Task: estimate the DFT (PBEsol) result for La2MnAlO6 [P4/mmm] (at 16 GPa).
Answer: net spin moment 0.25 μ_B/atom

Task: estimate the DFT (PBEsol) result for VCrSe2 [C2/m] (-1% biaxial strain in the (001) plane).
Answer: net spin moment 0.00 μ_B/atom

Task: estimate the revPBE result for cubic CoPb2TeO6 (remark: not the ground state).
Answer: net spin moment 0.30 μ_B/atom

Q: What does DFT (PBE) give for MnCoNi4Al4 [P4mm] (+3% biaxial strain in the (001) plane, other dimensions held)?
A: The net spin moment is 0.47 μ_B/atom.

Q: What does DFT (PBEsol) give for NaMgNdHg [F-43m] (-2% uniaxial strain along [001]) (remark: not the ground state)?
A: The net spin moment is 1.03 μ_B/atom.

Task: estimate the RPBE result for a two-dimensional structure of Cr3S4.
Answer: net spin moment 1.35 μ_B/atom

Q: What does WC give for Co [Fm-3m]?
A: The net spin moment is 1.62 μ_B/atom.
When it is measured, the saturation moment per atom is 1.7 μB (fcc, approximate value).

Task: estimate the r2SCAN meta-GGA result for Ca2CrP2O9 [P2_1/m].
Answer: net spin moment 0.14 μ_B/atom

Q: What does rSCAN give for TiAgCoAl [P4mm]?
A: The net spin moment is 0.26 μ_B/atom.

Q: What does DFT (PBEsol) give for copper iron tin sulphide (Cu2FeSnS4) [Fmm2] (+3.38% shear strain between [010] and [100])?
A: The net spin moment is 0.00 μ_B/atom.

Q: What does DFT (PBE) give for CoAgGa [P3m1] (spins alternating (0001) planes)?
A: The net spin moment is 0.00 μ_B/atom.

Q: What does r2SCAN meta-GGA give for 4H-BaSrMn2O6?
A: The net spin moment is 0.00 μ_B/atom.

Task: estimate the r2SCAN meta-GGA result for NiAg [R-3m] (remark: doubtful).
Answer: net spin moment 0.25 μ_B/atom

Q: What does r2SCAN meta-GGA give for FeB2O4 [C2/c]?
A: The net spin moment is 0.00 μ_B/atom.

Task: estimate the HSE06 hybrid DFT result for V2WMoS8 [P-6m2] (+1.5% biaxial strain in the (0001) plane).
Answer: net spin moment 0.17 μ_B/atom

Task: estimate the rSCAN result for MgMnSc2 [Pmm2] (at 8 GPa).
Answer: net spin moment 0.49 μ_B/atom

Task: estimate the DFT (PBE) result for Cs2FeGaS4 [C2] (+3% biaxial strain in the (001) plane).
Answer: net spin moment 0.00 μ_B/atom

Q: What does PBE+U give for Cs3Ni2ZnF9 [P6_3/mmc]?
A: The net spin moment is 0.27 μ_B/atom.

Q: What does LDA+U give for sodium manganese(III) oxide (NaMnO2) [P-1]?
A: The net spin moment is 0.00 μ_B/atom.

Task: estimate the DFT (PBEsol) result for copper iron tin selenide (Cu2FeSnSe4) [Fmm2] (-2.4% biaxial strain in the (100) plane).
Answer: net spin moment 0.00 μ_B/atom

Q: What does DFT (PBEsol) give for cobalt monoaluminide (CoAl) [R-3m]?
A: The net spin moment is 0.31 μ_B/atom.

Task: estimate the AM05 result for cubic monostrontium ruthenate (remark: not the ground state; doubtful).
Answer: net spin moment 0.35 μ_B/atom
Experimentally, SrRuO3 (Pnma) has a saturation moment per atom of 0.32 μB.

Task: estimate the r2SCAN meta-GGA result for NbMnC [Pnc2] (+3.6% uniaxial strain along [001]).
Answer: net spin moment 0.70 μ_B/atom

Q: What does DFT (PBE) give for Co8Ni5B4 [Cmmm]?
A: The net spin moment is 0.57 μ_B/atom.

Q: What does DFT (PBE) give for Mo4AlSe8 [F-43m]?
A: The net spin moment is 0.07 μ_B/atom.

Task: estimate the DFT (PBE) result for MnRhNiPb [F-43m].
Answer: net spin moment 1.09 μ_B/atom

Q: What does RPBE give for FePtNi2 [Pmma] (+1.2% uniaxial strain along [100])?
A: The net spin moment is 1.21 μ_B/atom.

Q: What does DFT (PBEsol) give for CuAlCr4S8 [F-43m] (at 6 GPa)?
A: The net spin moment is 0.85 μ_B/atom.

Q: What does DFT (PBE) give for FeCoB2 [P21/m]?
A: The net spin moment is 0.27 μ_B/atom.

Task: estimate the DFT (PBE) result for CaCu5-type NdPt5 (+2% uniaxial strain along [0001]).
Answer: net spin moment 0.54 μ_B/atom

Q: What does DFT (PBE) give for CoZn [P-6m2] (+1.5% biaxial strain in the (0001) plane)?
A: The net spin moment is 0.67 μ_B/atom.

Q: What does DFT (PBEsol) give for a two-dimensional structure of MnFeP2Se6 (remark: doubtful: the run may have ended in a false, metastable or unconverged electronic or spin state)?
A: The net spin moment is 0.80 μ_B/atom.